Computed values

We ran DFT (r2SCAN) on AlIn2N2P (space group P3m1) (+2.25% shear strain between [11-20] and [1-100]) and found that its mean distance to the nearest neighbour is 2.097 Å, its shortest distance from Al to its first shell of neighbours is 1.860 Å and its longest distance from Al to its first shell of neighbours is 2.148 Å. When InGa5AsSb5 (space group P3m1) (+2.4% [0001] uniaxial strain, lateral dimensions fixed) is calculated with DFT (r2SCAN), the mean distance to the nearest neighbour is 2.640 Å, the shortest distance from Sb to its first shell of neighbours is 2.669 Å and the longest distance from Sb to its first shell of neighbours is 2.887 Å. We ran DFT (r2SCAN) on Zr5In2Ge (space group I4/mmm) (lattice parameters set to Zr5In2Sn values) and found that its mean distance to the nearest neighbour is 3.101 Å and its mean distance from the Ge site to its 12 nearest neighbours is 3.107 Å. We ran DFT-PBEsol on VCu3 (space group Pm-3m) (lattice parameters set to VIr3 values) and found that its mean distance to the nearest neighbour is 2.683 Å and its mean distance from the Cu site to its 12 nearest neighbours is 2.683 Å. When ReCo2Si (space group Fm-3m) (lattice parameters set to MnCo2Si values) is calculated with DFT-PBEsol, the mean distance to the nearest neighbour is 2.408 Å and the mean distance from the Re site to its 8 nearest neighbours is 2.408 Å. When FeTi2Si2 (space group Immm) (shear strain of +4.5% between the [001] and [010] directions) is calculated with DFT (r2SCAN), the mean distance to the nearest neighbour is 2.365 Å, the shortest distance from Si to its first shell of neighbours is 2.234 Å and the longest distance from Si to its first shell of neighbours is 2.701 Å. We ran DFT (r2SCAN) on Mn2Cd5Ga (space group Pbam) (lattice parameters set to Mn2Zn5Ga values) and found that its mean distance to the nearest neighbour is 2.621 Å and its mean distance from the Cd site to its 12 nearest neighbours is 2.700 Å. When KAlSTe (space group I212121) (lattice parameters set to AgAlSTe values) is calculated with DFT-PBEsol, the mean distance to the nearest neighbour is 2.407 Å and the mean distance from the K site to its 4 nearest neighbours is 2.860 Å. We ran DFT-PBEsol on Zr3CrAl2C2 (space group P-3m1) (on the lattice of Zr3NbAl2C2) and found that its mean distance to the nearest neighbour is 2.406 Å and its mean distance from the Cr site to its 3 nearest neighbours is 2.055 Å. We ran DFT (r2SCAN) on BaCdTiSe4 (space group P21/m) (biaxially strained by +2% in the (100) plane, cell otherwise fixed) and found that its mean distance to the nearest neighbour is 2.561 Å, its shortest distance from Ti to its first shell of neighbours is 2.392 Å and its longest distance from Ti to its first shell of neighbours is 2.398 Å. We ran DFT (r2SCAN) on Ca2In3Cu2 (space group C2/m) (lattice parameters set to Ca2Mg3Cu2 values) and found that its mean distance to the nearest neighbour is 2.825 Å and its mean distance from the In site to its first shell of neighbours is 3.118 Å. We ran r2SCAN+D3(BJ) on AgF2 (space group Cmce) (biaxially strained by +1.5% in the (010) plane, cell otherwise fixed) and found that its mean distance to the nearest neighbour is 2.088 Å, its shortest distance from Ag to its first shell of neighbours is 2.088 Å and its longest distance from Ag to its first shell of neighbours is 2.088 Å. When NaScTe2 (space group R-3m) (lattice parameters set to NaLuTe2 values) is calculated with DFT-PBEsol, the mean distance to the nearest neighbour is 3.029 Å and the mean distance from the Sc site to its 6 nearest neighbours is 2.953 Å. We ran DFT (r2SCAN) on Zn3SSeTe (space group Imm2) (+3% [010] uniaxial strain, lateral dimensions fixed) and found that its mean distance to the nearest neighbour is 2.465 Å, its shortest distance from Se to its first shell of neighbours is 2.481 Å and its longest distance from Se to its first shell of neighbours is 2.499 Å. We ran hybrid DFT (HSE06) on ordered Mg0.25Zn0.75Se (space group C2/m) (lattice parameters set to MgCd3Se4 values) and found that its mean distance to the nearest neighbour is 2.500 Å and its mean distance from the Zn site to its 6 nearest neighbours is 2.837 Å. When Nb4V4Ru4Al3Ga (space group P-43m) (lattice parameters set to Nb4Mn4Ru4Al3Ga values) is calculated with DFT (r2SCAN), the mean distance to the nearest neighbour is 2.629 Å and the mean distance from the V site to its 8 nearest neighbours is 2.634 Å.